Computed values

[DFT-r2SCAN] Ca3NiIn3Ge2 [P-62m]: real permittivity ε′ at 633 nm = 1.2, imaginary part of the dielectric constant at a wavelength of 633 nm = 29
[DFT-r2SCAN] hexagonal Mg3NiGa3Ge2 [P-62m]: real permittivity ε′ at 633 nm = 6.0, imaginary part of the dielectric constant at a wavelength of 633 nm = 40